Calculated properties

We ran PBEsol on AgCuLa2Si2 [P-6m2] and found that its bulk modulus B is 86 GPa.

We ran PET-OMat-S (machine-learned potential) on Mo2N4TaW [Amm2] and found that its bulk modulus B is 359 GPa.

When MoSiTi [Ima2] is calculated with PET-MAD-S 1.6 (machine-learned potential), the bulk modulus B is 167 GPa.

We ran PET-MAD-S 1.6 (machine-learned potential) on Cl6Cs2GeHg [Fm-3m] and found that its bulk modulus B is 31 GPa.

When Ga2MnRu3 [P-3m1] is calculated with PBEsol, the bulk modulus B is 240 GPa.

When SnSi2CGe2 [Imm2] is calculated with optB88-vdW, the bulk modulus B is 75 GPa.

We ran PET-OMat-S (machine-learned potential) on BiCa4NTe [Cmcm] and found that its bulk modulus B is 43 GPa.

When CuInMg2Se4 [I-42m] is calculated with PET-OMAD-S (machine-learned potential), the bulk modulus B is 53 GPa.

When RuW2N3 [Cm] is calculated with PBEsol, the bulk modulus B is 317 GPa.

When AlInS6Zn3 [R3] is calculated with PET-OMat-S (machine-learned potential), the bulk modulus B is 43 GPa.

When CsF6HgLi [P312] is calculated with PET-MAD-S 1.6 (machine-learned potential), the bulk modulus B is 26 GPa.

When IrGaS [Pmn21] is calculated with SOGGA, the bulk modulus B is 160 GPa.

When BrCsO6Ti [P312] is calculated with PBEsol, the bulk modulus B is 56 GPa.

We ran PET-MAD-S 1.6 (machine-learned potential) on CdSnSSe [P-6m2] and found that its bulk modulus B is 59 GPa.

When Al3GaNP3 [Pmm2] is calculated with GFN1-xTB (tight binding), the bulk modulus B is 74 GPa.

When Cs3NaTe [Pm-3m] is calculated with PBEsol, the bulk modulus B is 6 GPa.